gas-phase formation of TaBr₄I and AlBrI₂ from TaBr₅ and AlI₃ via ligand exchange / collision-limit rate theory on r2SCAN-D4//ωB97X-D3(BJ) (remark: not checked against measurements; no saddle was found, and the real rate may be far lower) / log10 of an upper bound on the rate constant in cm³ molecule⁻¹ s⁻¹ (100 °C, high-pressure limit): -9.9 / log10 of an upper bound on the rate constant in cm³ molecule⁻¹ s⁻¹ (200 °C, high-pressure limit): -9.9 / log10 of an upper bound on the rate constant in cm³ molecule⁻¹ s⁻¹ (300 °C, high-pressure limit): -9.8 / log10 of an upper bound on the rate constant in cm³ molecule⁻¹ s⁻¹ (400 °C, high-pressure limit): -9.8
cubic Al (aluminum) (#225), Y_Al at the ISF on the (111) plane, relative to the bulk site / PBEsol on rescaled r2SCAN geometries (VASP) (remark: not checked against measurements) / site energy (1.2 Å from the fault's middle, in hexagonal stacking): -0.252 eV / site energy (3.5 Å from the fault's middle, in cubic stacking): -0.144 eV
low-density non-crystalline InGaZnO₄ (mass density 5.53 g/cm³), O atom (bonded to 2 In and 1 Zn; to 2 In and 2 Zn without the defect; 2.99 Å from the defect) at an O vacancy (charge +2; the missing O was bonded to 1 In and 2 Ga; nearest metals In at 2.3 Å, Ga at 2.5 Å, Zn at 2.9 Å, Ga at 3.1 Å and Ga at 3.5 Å) / r2SCAN (remark: such values missed their lab check; a learned potential made the glass) / quadrupole coupling C_Q of ¹⁷O: -5.19 MHz / field-gradient asymmetry η: 0.65
otherwise H-covered Si(001)-2×1, reaction Si2H6(g) → Si2H5* + H* (dissociative adsorption) at the two atoms of one dimer (bare Ge and bare Ge), 2.36 nm² cell / HSE06-D3(BJ)//r2SCAN+rVV10 (remark: r2SCAN+rVV10 missed its lab check on barriers) / activation barrier (from the adsorbed state): 0.45 eV / transition-state energy (relative to the separated reactants): -0.14 eV / reverse barrier: 1.91 eV / overall barrier (largest rise from any state to a later one): 0.45 eV
third transition state in the aqueous cleavage of the Ti-N bond of Ti(OH)3-NH2 (a cluster model of the oxidised surface of a nitride of Ti) by H3PO4, 3 further explicit waters, etchant at 1 mol/L, a path on which the metal first binds the new group; at this point: Ti-N breaks and H transfer / ωB97M-V/SMD//B3LYP-D4 / Ti-N Wiberg bond order (bond to the leaving group): 0.08 / intrinsic atomic orbital charge on the central Ti: 1.48 e / intrinsic atomic orbital charge on the leaving N: -0.86 e
a free-standing (100) film of 5 cation layers cut from monoclinic (P21/c) ZrO2, bare / r2SCAN+rVV10 (remark: not checked against measurements; the k-mesh can miss a band edge) / electron affinity (from the bulk band edge, face with the higher vacuum level): 3.63 eV / electron affinity (from the bulk band edge, face with the lower vacuum level): 3.36 eV
H₂O + Si(OH)₃(AsH₂) → Si(OH)₄ + AsH₃ (in water), 1 M undissociated species in pure water, implicit solvent only / ωB97M-V/C-PCM//B3LYP-D4 (remark: checked against only a few measurements) / Gibbs energy of reaction at 25 °C: -97.0 kJ/mol
a-SiO₂ (4.1 OH/nm²), reaction O-H* + AlMe3 → O-AlMe2* + CH4 (AlMe3 = trimethylaluminium) at a full inhibitor layer of bis(dimethylamino)dimethylsilane (bound by SiMe2(NMe2)2 + H* → SiC4H12N* + C2H7N; 2.1 per nm²), less one molecule per cell,, in-plane cell area 1.45 nm² / r2SCAN+rVV10 (remark: not checked against measurements; one patch of a glass that a learned potential made; the reference layer relaxed to a lower form; the slab has a lower form) / transition-state energy (relative to the separated reactants): -0.41 eV / activation barrier (from the adsorbed state): 0.78 eV / shift of the transition-state energy by the inhibitor (inhibited less uninhibited surface, each at its best site): 0.51 eV / reaction energy (from the separated reactants to the adsorbed products): -2.06 eV / reaction energy (from the separated reactants to the separated products): -1.87 eV
non-crystalline In–Ga–Zn oxide with [In]:[Ga]:[Zn] = 1:2:1, O atom (neighbours Ga at 1.81 Å (which has 4 O), Ga at 1.92 Å (5 O), In at 2.19 Å (6 O); 1.67 Å from the defect) at an O vacancy (charge +2; the missing O was bonded to 3 Ga; nearest metals Ga at 2.0 Å, Ga at 2.1 Å, Ga at 2.2 Å, Zn at 2.7 Å and Zn at 3.1 Å) / HSE06 on r2SCAN geometries (remark: such values missed their lab check; a learned potential made the glass) / quadrupole coupling C_Q of ¹⁷O: 5.86 MHz / field-gradient asymmetry η: 0.30
c-silicon, aluminum on a lattice site neighboring cobalt in an interstitial position (Al_Si–Coᵢ), charge 0, spin 1, about C3v symmetry, nucleus: Si with 4 Si at 2.35 to 2.36 Å, 4.48 Å from the atom with the most spin, mean of 6 alike / r2SCAN on HSE06 geometries (remark: the isotropic part lacks core polarization) / isotropic ²⁹Si hyperfine coupling a: -5.58 MHz / axial ²⁹Si hyperfine coupling b (A∥ = a + 2b): -0.71 MHz
CH₃CH(CH₃)NC(CH₃)NC(CH)CH₃ on the Co/Si-terminated (100) surface of CoSi / RPBE//rev-vdW-DF2 (remark: the same calculation in rev-vdW-DF2 missed its lab check) / formation energy (against CH4(g), NH3(g) and H2(g)): 10.08 eV
amorphous HfO2, reaction Hf-O + H2 → Hf-H + H-O of one molecule with one Hf-O bond, at one 2 Å bond picked as typical, with the attacked Hf bonded to 5 O, and the leaving O to 4 Hf at angles of 102°, 108° and 123° to the bond / r2SCAN+rVV10 (remark: barely checked against measurements; a learned potential made the glass; other bonds change too; probably about 0.2 eV too low, to judge by coupled cluster on molecules; the search is unsure in glasses with a metal; the attacked bond doesn't fully break; a higher saddle may lie on the way) / transition-state energy (relative to the free gas and the empty glass): 1.97 eV
initially clean TiN(100) after adsorption of 2.8 O atoms per nm², 0.71 nm² slab cell / rev-vdW-DF2//r2SCAN+rVV10 (remark: a rebuilt layer, which a real surface needn't reach) / work function: 5.70 eV / change in work function from the unmodified surface: 2.51 eV
heavily yttrium-doped InAs (F-43m, 1.1×10²¹ dopant atoms/cm³ on 6.25% of the indium sites), without spin-orbit coupling, r2SCAN+rVV10 cell size and shape kept as before doping, periodically spaced neutral dopants / LAK on r2SCAN geometries (remark: not checked against measurements) / dopant scattering potential for electrons (rms matrix element times cell volume, between states 1.03 Å⁻¹ apart and 1.19 eV from the band edge): 96 eV Å³
Pbcn-phase HfO₂ with Sm substituting 6.25% of the cations, compensated by O vacancies at 1.56% of O sites, 0 GPa, Hf₃₀Sm₂O₆₃ quasirandom supercell, single configuration / r2SCAN+rVV10 (remark: not checked against measurements) / energy relative to the polar Pca21 phase: 90.3 meV per formula unit
gas-phase dissociative electron attachment e⁻ + 4-NCC6H4NH2 → C7H5N2 (SMILES N#Cc1ccc([NH])cc1) + H⁻, parent molecule: 4-aminobenzonitrile / B2GP-PLYP-D3(BJ)//ωB97X-D3(BJ) (remark: not checked against measurements; spin-contaminated) / thermochemical threshold energy at 0 K: 3.61 eV
c-indium oxide, substitutional germanium on the indium site neighboring substitutional nitrogen on the oxygen site (Ge_In–N_O), charge +3, spin 1/2, on the In site with 6 O at a mean 2.19 Å, about C1 symmetry, nucleus: Ge with 4 O at 1.84 to 1.93 Å and 1 N at 1.87 Å, part of the defect, 1.87 Å from the atom with the most spin / DD-PBE0 on HSE06 geometries (remark: the isotropic part lacks core polarization) / isotropic ⁷³Ge hyperfine coupling a: 20.5 MHz / axial ⁷³Ge hyperfine coupling b (A∥ = a + 2b): 0.52 MHz
amorphous Si3N4 with 4.3 NH2 and 4.3 NH per nm², carrying the product of Mo(cht)(CO)3 → Mo(cht)(CO)2* + CO, reaction Mo(cht)(CO)2* + H2 → Mo(cht)(CO)2(H2) (which leaves the surface), 1.16 nm² cell, gas at 10 Pa / transition-state theory on optB88-vdW//r2SCAN+rVV10 (remark: not checked against measurements; a lower path may exist; its edge-sharing tetrahedra may be unusually reactive; one patch of a glass that a learned potential made; the slab has a lower form) / log10 of the net rate per site in s⁻¹, ignoring competing reactions (150 °C): -8.2 / log10 of the net rate per site in s⁻¹, ignoring competing reactions (250 °C): -5.9 / log10 of the net rate per site in s⁻¹, ignoring competing reactions (350 °C): -4.3 / log10 of the net rate per site in s⁻¹, ignoring competing reactions (450 °C): -3.2
HfO₂:Fe (12.5 cat%) in the monoclinic P21/c phase with compensating V_O on 3.12% of sites, 0 GPa, Hf₂₈Fe₄O₆₂ quasirandom supercell, single configuration / r2SCAN+rVV10 / mean static permittivity (at fixed strain): 17.7 / lowest principal static permittivity (at fixed strain): 15.2 / middle principal static permittivity (at fixed strain): 18.1 / highest principal static permittivity (at fixed strain): 20.0
gas-phase reaction InF3 → InF2 + F / r2SCAN-D4//PBE0-D3(BJ) (remark: not checked against measurements) / bond dissociation enthalpy at 298 K: 417.9 kJ/mol
bare rutile TiO2(110), ordered monolayer of the thiol C4H10S (R-SH → RS* + H*, R = butyl, H* on a surface anion), 2.61 molecules/nm², 1 per cell / optB88-vdW on rev-vdW-DF2 geometries (remark: this kind of calculation missed its lab check; sensitive to the slab's thickness; such changes were mostly too negative) / change in work function on coating (the step in the vacuum level, with no band bending): -0.73 eV
surface reaction SiI₃N(C(CH₃)(NCH(CH₃)₂))(CH(CH₃)₂)(ads) → iPr-amd(ads) + SiI₃(ads) on the Ni/Si termination of NiSi(111), iPr-amd: N,N'-diisopropylacetamidinate / RPBE//rev-vdW-DF2 (remark: a lower, chelated state may have been missed; only an estimate, as no saddle converged; the reactant is unbound in this method, so this means little) / activation barrier from the adsorbed reactant: 0.49 eV
Ca-substituted polar orthorhombic HfO₂ with Ca on 3.12% of cation sites and 1.56% of the O sites vacant to compensate it, (001) film, -3% biaxial strain, Hf₃₁CaO₆₃ SQS cell, homogeneous polarization switching with polar and spacer layers interchanged / r2SCAN+rVV10 / mean travel of the anions relative to the cations: 0.580 Å / effective charge of an anion over its travel: -2.06 e
pair of neutral Be and Cu atoms in vacuum, energies in the center-of-mass system, collision at zero impact parameter, lowest state found / scalar-relativistic Hartree-Fock (remark: not checked against measurements) / distance of closest approach (at 1 eV): 1.699 Å / distance of closest approach (at 3 eV): 1.476 Å / distance of closest approach (at 10 eV): 1.169 Å / distance of closest approach (at 30 eV): 0.903 Å / distance of closest approach (at 100 eV): 0.667 Å / distance of closest approach (at 300 eV): 0.4733 Å